formula  case  theory  remark  average angle between the molecular tails and the surface normal [°]
clean Cu₂O(111) surface  ordered monolayer of the carboxylic acid C9H18O2 (R-COOH → RCOO* + H*, R = octyl, H* on a surface anion), 4.84 × 10¹⁴ molecules/cm², 3 per cell  rev-vdW-DF2  this kind of calculation missed its lab check; such tilts were far too large; a non-stoichiometric surface may be more stable; not every molecule is bonded to the surface; protons moved, so the layer isn't quite the equation's product; includes a rearrangement of the surface  37
clean anatase TiO₂(101) surface  ordered monolayer of the thiol C12H26S (R-SH → RS* + H*, R = dodecyl, H* on a surface anion), 5.17 × 10¹⁴ molecules/cm², 2 per cell  rev-vdW-DF2  this kind of calculation missed its lab check; such tilts were far too large; protons moved, so the layer isn't quite the equation's product  30.5